Relaxed structures from a DFT study of the etch step (*C)3Si• + CHF3(g) → (*C)3SiF + CHF2(g) (the dangling bond taking F from CHF3) on 4H-SiC(0001), with one H on each top Si atom

They can include metastable forms, forms that only their symmetry keeps from distorting, and reference structures, such as a clean host or a free molecule. Many lattices were held, and may come from another functional. Learned potentials proposed many of the starting structures, and made any amorphous part.

A slab (49 C, 3 F, 24 H and 48 Si atoms, net moment 1 μB), relaxed in r2SCAN+rVV10 with the first 36 atoms held:
124
Lattice="10.6518 0 0 -5.3259 9.2248 0 0 0 27.5" pbc="T T F"
H 0 0 6
H 5.326 0 6
H 2.663 1.537 6
H 7.989 1.537 6
H 0 3.075 6
H 5.326 3.075 6
H -2.663 4.612 6
H 2.663 4.612 6
H 0 6.15 6
H 5.326 6.15 6
H -2.663 7.687 6
H 2.663 7.687 6
C 0 0 7.098
C 5.326 0 7.098
C 2.663 1.537 7.098
C 7.989 1.537 7.098
C 0 3.075 7.098
C 5.326 3.075 7.098
C -2.663 4.612 7.098
C 2.663 4.612 7.098
C 0 6.15 7.098
C 5.326 6.15 7.098
C -2.663 7.687 7.098
C 2.663 7.687 7.098
Si 3.551 0 7.729
Si 8.877 0 7.729
Si 0.888 1.537 7.729
Si 6.214 1.537 7.729
Si -1.775 3.075 7.729
Si 3.551 3.075 7.729
Si 0.888 4.612 7.729
Si 6.213 4.612 7.729
Si -1.775 6.15 7.729
Si 3.551 6.15 7.729
Si -4.438 7.687 7.729
Si 0.888 7.687 7.729
C 3.551 0 9.615
C 8.877 0 9.615
C 0.888 1.537 9.615
C 6.214 1.538 9.615
C -1.775 3.075 9.615
C 3.55 3.075 9.615
C 0.887 4.612 9.615
C 6.214 4.612 9.615
C -1.775 6.15 9.615
C 3.55 6.15 9.615
C -4.438 7.687 9.616
C 0.888 7.688 9.615
Si 0 0 10.245
Si 5.326 0 10.244
Si 2.663 1.537 10.243
Si 7.99 1.537 10.243
Si 0 3.074 10.243
Si 5.326 3.075 10.243
Si -2.663 4.612 10.243
Si 2.663 4.612 10.244
Si 5.326 6.15 10.243
Si 0 6.151 10.243
Si -2.662 7.688 10.243
Si 2.663 7.687 10.243
C 0 0 12.127
C 5.326 0.001 12.127
C 2.663 1.537 12.126
C 7.99 1.537 12.126
C 0 3.073 12.125
C 5.325 3.076 12.125
C -2.663 4.613 12.126
C 2.662 4.613 12.127
C 5.325 6.149 12.125
C 0 6.152 12.125
C -2.662 7.688 12.126
C 2.663 7.688 12.126
Si 1.776 0 12.762
Si 7.101 0.001 12.761
Si -0.887 1.537 12.761
Si 4.438 1.538 12.76
Si 1.775 3.075 12.76
Si 7.101 3.074 12.757
Si -0.886 4.612 12.756
Si 4.438 4.612 12.759
Si -3.551 6.151 12.757
Si 1.775 6.15 12.76
Si -0.888 7.688 12.761
Si 4.438 7.687 12.761
C 1.775 0.001 14.654
C 7.101 0 14.653
C -0.888 1.538 14.654
C 4.437 1.537 14.651
C 1.776 3.075 14.652
C 7.097 3.068 14.653
C -0.878 4.612 14.651
C 4.438 4.613 14.652
C -3.554 6.157 14.653
C 1.776 6.151 14.652
C -0.888 7.687 14.654
C 4.437 7.688 14.652
Si 0 0 15.272
Si 5.326 0 15.27
Si 2.663 1.538 15.269
Si 7.989 1.535 15.274
Si 0.002 3.073 15.272
Si 5.323 3.073 15.267
Si -2.661 4.613 15.252
Si 2.662 4.613 15.265
Si 0.002 6.152 15.272
Si 5.323 6.152 15.268
Si -2.662 7.69 15.275
Si 2.663 7.688 15.27
H 5.325 0.001 16.76
H 2.665 1.54 16.76
H 7.987 1.537 16.763
H 0.005 3.074 16.761
H 5.316 3.067 16.757
H 2.664 4.613 16.757
H 0.004 6.151 16.761
H 5.317 6.157 16.758
H -2.664 7.689 16.765
H 2.661 7.688 16.76
H 5.325 9.223 16.762
F 6.905 4.53 18.64
H 4.904 4.584 18.764
C 5.799 4.78 19.36
F 5.836 6.061 19.75
F 5.826 4.003 20.449

A slab (49 C, 3 F, 24 H and 48 Si atoms, net moment 1 μB), relaxed in r2SCAN+rVV10 with the first 36 atoms held:
124
Lattice="10.6518 0 0 -5.3259 9.2248 0 0 0 27.5" pbc="T T F"
H 0 0 6
H 5.326 0 6
H 2.663 1.537 6
H 7.989 1.537 6
H 0 3.075 6
H 5.326 3.075 6
H -2.663 4.612 6
H 2.663 4.612 6
H 0 6.15 6
H 5.326 6.15 6
H -2.663 7.687 6
H 2.663 7.687 6
C 0 0 7.098
C 5.326 0 7.098
C 2.663 1.537 7.098
C 7.989 1.537 7.098
C 0 3.075 7.098
C 5.326 3.075 7.098
C -2.663 4.612 7.098
C 2.663 4.612 7.098
C 0 6.15 7.098
C 5.326 6.15 7.098
C -2.663 7.687 7.098
C 2.663 7.687 7.098
Si 3.551 0 7.729
Si 8.877 0 7.729
Si 0.888 1.537 7.729
Si 6.214 1.537 7.729
Si -1.775 3.075 7.729
Si 3.551 3.075 7.729
Si 0.888 4.612 7.729
Si 6.213 4.612 7.729
Si -1.775 6.15 7.729
Si 3.551 6.15 7.729
Si -4.438 7.687 7.729
Si 0.888 7.687 7.729
C 3.551 0 9.615
C 8.877 0 9.615
C 0.888 1.538 9.615
C 6.214 1.537 9.615
C -1.775 3.075 9.615
C 3.551 3.075 9.615
C 0.888 4.612 9.615
C 6.214 4.612 9.615
C -1.775 6.15 9.615
C 3.551 6.15 9.615
C -4.438 7.687 9.615
C 0.888 7.687 9.615
Si 0 0 10.244
Si 5.326 0 10.244
Si 2.663 1.537 10.243
Si 7.989 1.537 10.244
Si 0 3.075 10.243
Si 5.326 3.075 10.243
Si -2.663 4.612 10.244
Si 2.663 4.612 10.244
Si 0 6.15 10.243
Si 5.326 6.15 10.243
Si -2.663 7.688 10.243
Si 2.663 7.687 10.243
C 0 0.001 12.125
C 5.326 -0.001 12.125
C 2.663 1.537 12.125
C 7.989 1.537 12.126
C 0.001 3.075 12.126
C 5.326 3.075 12.126
C -2.663 4.612 12.127
C 2.664 4.612 12.125
C 0.001 6.15 12.125
C 5.326 6.15 12.125
C -2.663 7.688 12.126
C 2.663 7.687 12.125
Si 1.775 0 12.76
Si 7.101 0 12.76
Si -0.887 1.537 12.761
Si 4.438 1.537 12.759
Si 1.776 3.075 12.76
Si 7.101 3.073 12.759
Si -0.885 4.612 12.758
Si 4.439 4.612 12.761
Si -3.551 6.152 12.759
Si 1.776 6.15 12.76
Si -0.887 7.687 12.761
Si 4.438 7.688 12.759
C 4.439 1.537 14.649
C 1.775 3.075 14.65
C 1.776 6.15 14.65
C 4.439 7.688 14.648
C 1.776 0 14.65
C 7.102 0.001 14.651
C -0.887 1.537 14.652
C 7.103 3.078 14.654
C -0.89 4.612 14.653
C 4.439 4.612 14.652
C -3.548 6.147 14.654
C -0.887 7.688 14.652
Si -2.662 4.613 15.23
Si 0.001 -0.001 15.27
Si 5.326 0.001 15.27
Si 2.664 1.537 15.268
Si 7.991 1.536 15.274
Si 0.002 3.072 15.273
Si 5.324 3.074 15.272
Si 2.663 4.612 15.269
Si 0.002 6.152 15.273
Si 5.324 6.151 15.272
Si -2.661 7.689 15.274
Si 2.664 7.687 15.268
H 5.326 0.002 16.76
H 2.665 1.539 16.757
H 7.988 1.528 16.762
H 0.011 3.069 16.76
H 5.315 3.065 16.76
F -2.657 4.613 16.835
H 2.662 4.612 16.759
H 0.011 6.155 16.76
H 5.315 6.16 16.759
H -2.664 7.697 16.762
H 2.665 7.686 16.757
H 5.326 9.222 16.759
C 5.926 4.611 19.065
F 6.659 3.532 19.324
F 6.605 5.724 19.325
H 4.927 4.586 19.505

A slab (49 C, 3 F, 24 H and 48 Si atoms, net moment 1 μB), relaxed in r2SCAN+rVV10 with the first 36 atoms held:
124
Lattice="10.6518 0 0 -5.3259 9.2248 0 0 0 27.5" pbc="T T F"
H 0 0 6
H 5.326 0 6
H 2.663 1.537 6
H 7.989 1.537 6
H 0 3.075 6
H 5.326 3.075 6
H -2.663 4.612 6
H 2.663 4.612 6
H 0 6.15 6
H 5.326 6.15 6
H -2.663 7.687 6
H 2.663 7.687 6
C 0 0 7.098
C 5.326 0 7.098
C 2.663 1.537 7.098
C 7.989 1.537 7.098
C 0 3.075 7.098
C 5.326 3.075 7.098
C -2.663 4.612 7.098
C 2.663 4.612 7.098
C 0 6.15 7.098
C 5.326 6.15 7.098
C -2.663 7.687 7.098
C 2.663 7.687 7.098
Si 3.551 0 7.729
Si 8.877 0 7.729
Si 0.888 1.537 7.729
Si 6.214 1.537 7.729
Si -1.775 3.075 7.729
Si 3.551 3.075 7.729
Si 0.888 4.612 7.729
Si 6.213 4.612 7.729
Si -1.775 6.15 7.729
Si 3.551 6.15 7.729
Si -4.438 7.687 7.729
Si 0.888 7.687 7.729
C 3.55 0.001 9.615
C 8.876 -0.001 9.615
C 0.887 1.537 9.615
C 6.213 1.538 9.616
C -1.776 3.075 9.615
C 3.549 3.075 9.615
C 0.887 4.613 9.616
C 6.213 4.612 9.615
C -1.776 6.149 9.615
C 3.55 6.15 9.615
C -4.439 7.687 9.616
C 0.888 7.688 9.615
Si -0.001 0 10.245
Si 5.325 0 10.245
Si 2.662 1.537 10.244
Si 7.989 1.537 10.244
Si -0.001 3.074 10.244
Si 5.325 3.075 10.243
Si -2.663 4.612 10.244
Si 2.662 4.612 10.245
Si 5.325 6.149 10.243
Si -0.002 6.151 10.244
Si -2.663 7.687 10.244
Si 2.662 7.687 10.244
C 5.325 0 12.128
C 2.662 1.537 12.126
C 7.989 1.537 12.125
C -0.002 3.074 12.126
C 5.323 3.076 12.125
C 2.661 4.612 12.127
C 7.988 4.612 12.127
C 5.323 6.148 12.125
C -0.003 6.151 12.126
C -2.663 7.687 12.125
C 2.662 7.687 12.127
C 5.325 9.224 12.128
Si 7.1 0 12.763
Si 4.436 1.538 12.762
Si 9.763 1.537 12.762
Si 1.773 3.075 12.762
Si 7.099 3.073 12.757
Si -0.888 4.612 12.76
Si 4.436 4.612 12.762
Si 1.773 6.15 12.762
Si 7.099 6.151 12.758
Si -0.889 7.687 12.763
Si 4.437 7.687 12.762
Si -3.551 9.224 12.763
C 1.774 0 14.654
C 4.435 1.538 14.654
C 9.762 1.538 14.654
C 1.773 3.074 14.653
C 7.095 3.068 14.651
C -0.883 4.612 14.656
C 4.436 4.612 14.655
C 1.773 6.15 14.653
C 7.095 6.156 14.652
C -0.89 7.686 14.655
C 4.435 7.687 14.655
C 1.773 9.223 14.654
Si 5.324 0 15.272
Si 10.65 0 15.271
Si 2.66 1.538 15.273
Si 7.987 1.535 15.274
Si -0.001 3.073 15.277
Si 5.322 3.074 15.271
Si 2.659 4.612 15.272
Si 7.985 4.612 15.253
Si 5.323 6.15 15.272
Si -0.001 6.151 15.278
Si -2.664 7.689 15.275
Si 2.66 7.686 15.273
H 5.323 0.001 16.762
H 10.649 0.002 16.761
H 2.661 1.539 16.763
H 7.986 1.538 16.765
H 0.003 3.071 16.766
H 5.325 3.076 16.763
H 2.657 4.611 16.762
H 5.327 6.147 16.764
H 0.003 6.153 16.767
H -2.666 7.686 16.765
H 2.661 7.686 16.763
F -1.595 4.702 18.862
H 7.079 4.468 19.113
C -2.661 4.678 19.678
F -2.745 5.866 20.289
F 8.2 3.737 20.608

A slab (49 C, 3 F, 24 H and 48 Si atoms, net moment 1 μB), relaxed in r2SCAN+rVV10 with the first 36 atoms held:
124
Lattice="10.6518 0 0 -5.3259 9.2248 0 0 0 27.5" pbc="T T F"
H 0 0 6
H 5.326 0 6
H 2.663 1.537 6
H 7.989 1.537 6
H 0 3.075 6
H 5.326 3.075 6
H -2.663 4.612 6
H 2.663 4.612 6
H 0 6.15 6
H 5.326 6.15 6
H -2.663 7.687 6
H 2.663 7.687 6
C 0 0 7.098
C 5.326 0 7.098
C 2.663 1.537 7.098
C 7.989 1.537 7.098
C 0 3.075 7.098
C 5.326 3.075 7.098
C -2.663 4.612 7.098
C 2.663 4.612 7.098
C 0 6.15 7.098
C 5.326 6.15 7.098
C -2.663 7.687 7.098
C 2.663 7.687 7.098
Si 3.551 0 7.729
Si 8.877 0 7.729
Si 0.888 1.537 7.729
Si 6.214 1.537 7.729
Si -1.775 3.075 7.729
Si 3.551 3.075 7.729
Si 0.888 4.612 7.729
Si 6.213 4.612 7.729
Si -1.775 6.15 7.729
Si 3.551 6.15 7.729
Si -4.438 7.687 7.729
Si 0.888 7.687 7.729
C 3.551 0 9.615
C 8.877 -0.001 9.615
C 0.888 1.537 9.615
C 6.214 1.538 9.616
C -1.775 3.075 9.615
C 3.55 3.075 9.615
C 0.887 4.612 9.616
C 6.214 4.612 9.615
C -1.775 6.149 9.615
C 3.55 6.15 9.615
C -4.438 7.687 9.616
C 0.888 7.687 9.615
Si 0 0 10.245
Si 5.326 0 10.245
Si 2.663 1.537 10.244
Si 7.99 1.537 10.243
Si 0 3.074 10.243
Si 5.325 3.076 10.243
Si -2.663 4.612 10.243
Si 2.663 4.612 10.245
Si 5.326 6.149 10.243
Si 0 6.15 10.243
Si -2.662 7.687 10.243
Si 2.663 7.687 10.244
C 5.326 0.001 12.127
C 2.663 1.537 12.126
C 7.991 1.537 12.125
C -0.001 3.073 12.125
C 5.325 3.076 12.125
C -2.663 4.612 12.127
C 2.662 4.612 12.128
C 5.325 6.148 12.125
C -0.001 6.151 12.125
C -2.661 7.687 12.125
C 2.663 7.687 12.126
C -5.325 9.223 12.127
Si 7.102 0 12.761
Si -0.887 1.537 12.761
Si 4.439 1.538 12.762
Si 1.774 3.074 12.762
Si 7.101 3.074 12.758
Si -0.886 4.612 12.758
Si 4.438 4.612 12.762
Si 1.774 6.15 12.762
Si -3.551 6.151 12.758
Si -0.887 7.687 12.762
Si 4.439 7.686 12.762
Si -3.55 9.224 12.762
C 1.776 0 14.653
C -0.887 1.537 14.653
C 4.438 1.537 14.653
C 1.776 3.074 14.653
C 7.098 3.068 14.652
C -0.88 4.612 14.652
C 4.439 4.612 14.654
C -3.554 6.156 14.652
C 1.776 6.15 14.653
C -0.887 7.687 14.654
C 4.438 7.686 14.653
C 1.776 9.224 14.653
Si 5.326 0 15.27
Si 2.663 1.537 15.271
Si 7.99 1.535 15.271
Si 0.002 3.073 15.273
Si 5.324 3.074 15.273
Si -2.663 4.612 15.254
Si 2.663 4.612 15.271
Si 5.325 6.15 15.275
Si 0.001 6.151 15.275
Si -2.662 7.689 15.274
Si 2.664 7.687 15.271
Si -5.325 9.223 15.27
H 5.328 0.001 16.76
H 2.663 1.537 16.761
H 7.989 1.533 16.762
H 0.003 3.071 16.763
H 5.324 3.072 16.764
H 2.66 4.612 16.761
H 0.002 6.15 16.764
H 5.323 6.15 16.765
H -2.662 7.691 16.763
H 2.664 7.687 16.761
H -5.324 9.222 16.76
F 7.684 4.385 18.962
H 7.399 2.631 19.893
C 7.317 3.707 20.06
F 6.056 4.044 20.36
F 8.106 4.091 21.072

A slab (49 C, 3 F, 24 H and 48 Si atoms, net moment 1 μB), relaxed in r2SCAN+rVV10 with the first 36 atoms held:
124
Lattice="10.6518 0 0 -5.3259 9.2248 0 0 0 27.5" pbc="T T F"
H 0 0 6
H 5.326 0 6
H 2.663 1.537 6
H 7.989 1.537 6
H 0 3.075 6
H 5.326 3.075 6
H -2.663 4.612 6
H 2.663 4.612 6
H 0 6.15 6
H 5.326 6.15 6
H -2.663 7.687 6
H 2.663 7.687 6
C 0 0 7.098
C 5.326 0 7.098
C 2.663 1.537 7.098
C 7.989 1.537 7.098
C 0 3.075 7.098
C 5.326 3.075 7.098
C -2.663 4.612 7.098
C 2.663 4.612 7.098
C 0 6.15 7.098
C 5.326 6.15 7.098
C -2.663 7.687 7.098
C 2.663 7.687 7.098
Si 3.551 0 7.729
Si 8.877 0 7.729
Si 0.888 1.537 7.729
Si 6.214 1.537 7.729
Si -1.775 3.075 7.729
Si 3.551 3.075 7.729
Si 0.888 4.612 7.729
Si 6.213 4.612 7.729
Si -1.775 6.15 7.729
Si 3.551 6.15 7.729
Si -4.438 7.687 7.729
Si 0.888 7.687 7.729
C 3.551 0.001 9.615
C 8.877 0 9.615
C 0.888 1.537 9.615
C 6.214 1.538 9.616
C -1.775 3.075 9.614
C 3.55 3.075 9.615
C 0.887 4.613 9.616
C 6.214 4.613 9.615
C -1.775 6.15 9.615
C 3.55 6.15 9.615
C -4.438 7.687 9.616
C 0.888 7.688 9.615
Si 0 0 10.245
Si 5.326 0 10.245
Si 2.663 1.538 10.244
Si 7.99 1.537 10.243
Si 0 3.074 10.243
Si 5.325 3.076 10.243
Si -2.663 4.613 10.243
Si 2.663 4.613 10.245
Si 5.326 6.149 10.243
Si 0 6.151 10.243
Si -2.662 7.688 10.243
Si 2.663 7.687 10.244
C 0.001 -0.001 12.127
C 5.326 0.001 12.128
C 2.663 1.538 12.126
C 7.991 1.538 12.124
C 0 3.074 12.125
C 5.325 3.077 12.125
C -2.663 4.613 12.126
C 2.662 4.613 12.127
C 5.325 6.149 12.125
C -0.001 6.152 12.125
C -2.661 7.688 12.125
C 2.663 7.687 12.126
Si 1.777 0 12.763
Si 7.102 0.001 12.761
Si -0.887 1.538 12.76
Si 4.438 1.539 12.761
Si 1.775 3.075 12.762
Si 7.101 3.074 12.755
Si -0.886 4.613 12.758
Si 4.438 4.613 12.762
Si -3.551 6.152 12.757
Si 1.774 6.15 12.762
Si -0.887 7.688 12.763
Si 4.439 7.687 12.762
C 1.776 0.001 14.654
C 7.102 -0.001 14.652
C -0.887 1.538 14.652
C 4.438 1.538 14.653
C 1.776 3.074 14.652
C 7.098 3.068 14.651
C -0.88 4.613 14.653
C 4.438 4.613 14.655
C -3.554 6.157 14.653
C 1.776 6.151 14.653
C -0.887 7.688 14.655
C 4.438 7.688 14.654
Si -2.662 4.613 15.246
Si 0.001 0.001 15.271
Si 5.327 0.001 15.272
Si 2.663 1.538 15.272
Si 7.991 1.534 15.268
Si 0.003 3.073 15.276
Si 5.323 3.075 15.269
Si 2.661 4.612 15.273
Si 0.003 6.152 15.277
Si 5.324 6.151 15.275
Si -2.662 7.69 15.277
Si 2.664 7.687 15.272
H -0.002 0.005 16.761
H 5.33 0.004 16.763
H 2.664 1.54 16.761
H 7.989 1.535 16.759
H 0.005 3.069 16.764
H 5.328 3.073 16.76
H 2.656 4.611 16.763
H 5.323 6.15 16.765
H 0.004 6.152 16.766
H -2.663 7.689 16.766
H 2.663 7.688 16.761
H 7.397 3.47 18.221
F -1.502 3.834 19.122
C 7.809 3.857 19.157
F 7.415 5.122 19.355
F 7.402 3.12 20.197
